Computed values

Re3N (P-6m2) by RPBE (remark: not checked against measurements) → SF, summed over both spins 35.5 Å⁻², average carrier speed at the Fermi level 6.34 ×10⁵ m/s, electronic density of states at the Fermi energy, N(EF) 0.446 states/(eV atom)
MgNiGe (Pnma) by LAK (remark: not checked against measurements) → SF, summed over both spins 21.4 Å⁻², average carrier speed at the Fermi level 6.08 ×10⁵ m/s, electronic density of states at the Fermi energy, N(EF) 0.383 states/(eV atom)
Ti2AlN (P63/mmc) by PBEsol (remark: not checked against measurements) → SF, summed over both spins 21.6 Å⁻², average carrier speed at the Fermi level 4.10 ×10⁵ m/s, electronic density of states at the Fermi energy, N(EF) 0.473 states/(eV atom)
D019 Al3Y (P63/mmc) by PBEsol (remark: not checked against measurements) → SF, summed over both spins 18.2 Å⁻², average carrier speed at the Fermi level 6.45 ×10⁵ m/s, electronic density of states at the Fermi energy, N(EF) 0.372 states/(eV atom)
WRh3 (P63/mmc) by r²SCAN+SOC (remark: not checked against measurements) → SF, summed over both spins 29.3 Å⁻², average carrier speed at the Fermi level 4.12 ×10⁵ m/s, electronic density of states at the Fermi energy, N(EF) 0.769 states/(eV atom)
D022 VNi3 by LAK (remark: not checked against measurements) → SF, summed over both spins 24.6 Å⁻², average carrier speed at the Fermi level 3.83 ×10⁵ m/s, electronic density of states at the Fermi energy, N(EF) 0.503 states/(eV atom)
CaZn2Al2 (I4/mmm) by r²SCAN (remark: not checked against measurements) → SF, summed over both spins 26.0 Å⁻², average carrier speed at the Fermi level 9.71 ×10⁵ m/s, electronic density of states at the Fermi energy, N(EF) 0.335 states/(eV atom)
LuGa3 (Pm-3m) by RPBE (remark: not checked against measurements) → SF, summed over both spins 32.3 Å⁻², average carrier speed at the Fermi level 9.80 ×10⁵ m/s, electronic density of states at the Fermi energy, N(EF) 0.454 states/(eV atom)
CaPd5 (P6/mmm) by RPBE (remark: not checked against measurements) → SF, summed over both spins 30.7 Å⁻², average carrier speed at the Fermi level 4.39 ×10⁵ m/s, electronic density of states at the Fermi energy, N(EF) 0.993 states/(eV atom)
LiIr (P-6m2) by TASK (remark: not checked against measurements) → SF, summed over both spins 38.1 Å⁻², average carrier speed at the Fermi level 9.04 ×10⁵ m/s, electronic density of states at the Fermi energy, N(EF) 0.541 states/(eV atom)
half-Heusler MgNiSb by r²SCAN (remark: not checked against measurements) → SF, summed over both spins 29.2 Å⁻², average carrier speed at the Fermi level 7.41 ×10⁵ m/s, electronic density of states at the Fermi energy, N(EF) 0.472 states/(eV atom)
fluorite-type PtAl2 (Fm-3m) by HSE06 (remark: not checked against measurements) → SF, summed over both spins 37.6 Å⁻², average carrier speed at the Fermi level 12.5 ×10⁵ m/s, electronic density of states at the Fermi energy, N(EF) 0.338 states/(eV atom)
khatyrkite (CuAl2) by LAK (remark: not checked against measurements) → SF, summed over both spins 38.4 Å⁻², average carrier speed at the Fermi level 12.1 ×10⁵ m/s, electronic density of states at the Fermi energy, N(EF) 0.309 states/(eV atom)
Mo3B2 (P4/mbm) by RPBE (remark: not checked against measurements) → SF, summed over both spins 33.9 Å⁻², average carrier speed at the Fermi level 5.54 ×10⁵ m/s, electronic density of states at the Fermi energy, N(EF) 0.499 states/(eV atom)
Pt5AgSi (P4/mmm) by LAK (remark: not checked against measurements) → SF, summed over both spins 35.9 Å⁻², average carrier speed at the Fermi level 6.34 ×10⁵ m/s, electronic density of states at the Fermi energy, N(EF) 0.686 states/(eV atom)
CaPt5 (P6/mmm) by r²SCAN+SOC (remark: not checked against measurements) → SF, summed over both spins 21.8 Å⁻², average carrier speed at the Fermi level 5.55 ×10⁵ m/s, electronic density of states at the Fermi energy, N(EF) 0.488 states/(eV atom)
C54 TiSi2, axes labelled so that c > b > a by r²SCAN (remark: not checked against measurements) → SF, summed over both spins 25.3 Å⁻², average carrier speed at the Fermi level 7.01 ×10⁵ m/s, electronic density of states at the Fermi energy, N(EF) 0.356 states/(eV atom)
VRh3 (Pm-3m) by HSE06 (remark: not checked against measurements; this method has a lower state, which isn't used) → SF, summed over both spins 30.1 Å⁻², average carrier speed at the Fermi level 7.20 ×10⁵ m/s, electronic density of states at the Fermi energy, N(EF) 0.389 states/(eV atom)
delta-Pd2Al3 (P-3m1) by r²SCAN (remark: not checked against measurements) → SF, summed over both spins 21.0 Å⁻², average carrier speed at the Fermi level 10.4 ×10⁵ m/s, electronic density of states at the Fermi energy, N(EF) 0.219 states/(eV atom)
Li2AgSn (F-43m) by PBEsol (remark: not checked against measurements) → SF, summed over both spins 25.6 Å⁻², average carrier speed at the Fermi level 10.6 ×10⁵ m/s, electronic density of states at the Fermi energy, N(EF) 0.261 states/(eV atom)
B2 AgZn by PBEsol (remark: not checked against measurements) → SF, summed over both spins 38.1 Å⁻², average carrier speed at the Fermi level 14.9 ×10⁵ m/s, electronic density of states at the Fermi energy, N(EF) 0.242 states/(eV atom)
B2 TiRh (Pm-3m) by RPBE (remark: not checked against measurements; the lattice has imaginary phonons at 295 K in one or more functionals) → SF, summed over both spins 55.5 Å⁻², average carrier speed at the Fermi level 3.92 ×10⁵ m/s, electronic density of states at the Fermi energy, N(EF) 1.48 states/(eV atom)
Mg2Cu (Fddd), axes labelled so that c > b > a by RPBE (remark: not checked against measurements) → SF, summed over both spins 22.9 Å⁻², average carrier speed at the Fermi level 9.32 ×10⁵ m/s, electronic density of states at the Fermi energy, N(EF) 0.310 states/(eV atom)
Ca2MgPd2 (Immm) by HSE06 (remark: not checked against measurements) → SF, summed over both spins 21.4 Å⁻², average carrier speed at the Fermi level 9.02 ×10⁵ m/s, electronic density of states at the Fermi energy, N(EF) 0.352 states/(eV atom)
CrB-type NiB by r²SCAN (remark: not checked against measurements) → SF, summed over both spins 28.2 Å⁻², average carrier speed at the Fermi level 5.76 ×10⁵ m/s, electronic density of states at the Fermi energy, N(EF) 0.258 states/(eV atom)
Mg (Im-3m) by PBEsol (remark: not checked against measurements; the lattice has imaginary phonons at 295 K in one or more functionals) → SF, summed over both spins 36.5 Å⁻², average carrier speed at the Fermi level 12.5 ×10⁵ m/s, electronic density of states at the Fermi energy, N(EF) 0.422 states/(eV atom)
L21 Ni2NbAl by TASK (remark: not checked against measurements; the lattice has imaginary phonons at 295 K in one or more functionals) → SF, summed over both spins 24.3 Å⁻², average carrier speed at the Fermi level 4.07 ×10⁵ m/s, electronic density of states at the Fermi energy, N(EF) 0.510 states/(eV atom)
LiBi (P4/mmm) by PBEsol (remark: not checked against measurements) → SF, summed over both spins 31.3 Å⁻², average carrier speed at the Fermi level 14.8 ×10⁵ m/s, electronic density of states at the Fermi energy, N(EF) 0.319 states/(eV atom)
Ni2ZnGe (Fm-3m) by r²SCAN (remark: not checked against measurements) → SF, summed over both spins 42.6 Å⁻², average carrier speed at the Fermi level 7.10 ×10⁵ m/s, electronic density of states at the Fermi energy, N(EF) 0.440 states/(eV atom)
L10 TiGa by HSE06 (remark: not checked against measurements) → SF, summed over both spins 30.1 Å⁻², average carrier speed at the Fermi level 6.42 ×10⁵ m/s, electronic density of states at the Fermi energy, N(EF) 0.465 states/(eV atom)
L12 VIr3 by RPBE (remark: not checked against measurements) → SF, summed over both spins 28.5 Å⁻², average carrier speed at the Fermi level 6.24 ×10⁵ m/s, electronic density of states at the Fermi energy, N(EF) 0.493 states/(eV atom)
PtAg3 (Pm-3m) by TASK (remark: not checked against measurements) → SF, summed over both spins 28.6 Å⁻², average carrier speed at the Fermi level 11.9 ×10⁵ m/s, electronic density of states at the Fermi energy, N(EF) 0.277 states/(eV atom)